r2SCAN predicts that the (100) In4 Ir1 Pt1 Y2 surface [Amm2] (top layer In, then YIr) has a work function of 4.0 eV. r²SCAN with HSE06 band edges predicts that Al_Si in Ba1 Be2 O7 Si2 [Pmn2₁] has a unpaired electrons (charge +1) of 0.00, a unpaired electrons (charge 0) of 1 and a unpaired electrons (charge -1) of 0.00. r²SCAN+rVV10 with HSE06 band edges predicts that F_Te in As1 Sb1 Se2 Te1 [R3m] (growth conditions giving the lowest defect formation energy) (remark: further charges may be stable) has a formation energy with Fermi level at valence band top (charge +1) of 0.96 eV and a formation energy with Fermi level at valence band top (charge -1) of 1.92 eV. r²SCAN+rVV10 gives Ag1 Cr1 P2 S6 [P2/c] an exfoliation energy of 16.5 meV/Å², an exfoliation energy of 51 meV/atom, a layer ionisation energy of 6.28 eV and a layer electron affinity of 4.59 eV. r²SCAN+rVV10 with HSE06 band edges gives La_Ba in Ag1 Ba1 Sc1 Se3 [P2₁/m] (growth conditions giving the lowest defect formation energy) a formation energy with Fermi level in mid gap of 0.94 eV. r²SCAN+rVV10 predicts that Au1 Nb2 Se4 [P3m1] has an exfoliation energy of 26.1 meV/Å², an exfoliation energy of 40 meV/atom, an exfoliation energy from a better stacking of 28.1 meV/Å², a layer states at Fermi level of 0.44 per eV per atom and a layer step in vacuum level of 0.07 eV. PBE0 predicts that the (Ba_Hf + Liᵢ) complex in monoclinic HfO₂ [P2₁/c] (remark: the host may rearrange around Ba_Hf–Li_i(+1)) has a metastable transition level above valence band (+1/0) of 1.82 eV. r²SCAN with HSE06 band edges predicts that Mo_Mg in double perovskite Sr₂MgMoO₆ [I4/m] (remark: further charges may be stable) has a transition level above valence band (+4/+3) of 2.97 eV, a transition level below conduction band (+4/+3) of 0.57 eV, a transition level above valence band (+3/+1) of 3.26 eV and a transition level below conduction band (+3/+1) of 0.28 eV. r2SCAN gives the (103) surface of YRhGe2 [Immm] (ending in YGe2 over 2 Ge) a work function of 4.0 eV. HSE06 predicts that the (011) In1 Ir1 O6 Sr2 surface [P2₁/c] (top layer a half-occupied layer of In, then O, from the bulk band edges) has an electron affinity of 3.8 eV. r²SCAN with HSE06 band edges predicts that S_O in Dy2 O1 S2 [Pnma] (remark: further charges may be stable; 4f levels left out) has a transition level above valence band (+2/0) of 0.99 eV and a transition level below conduction band (+2/0) of 2.13 eV. r²SCAN+rVV10 with HSE06 band edges predicts that Se_Cd in ordered CdTe₀.₂₅Se₀.₇₅ [P4̄3m] (remark: further charges may be stable) has an emission width at 300 K (electron capture at charge +1) of 0.39 eV.